Ag2ZnIn2S5 (Cm, no. 8) | r²SCAN+rVV10 | ρ_calc 4.82 g/cc | energy relative to the most stable decomposition products 20 meV atom⁻¹ | E_coh 3.47 eV/atom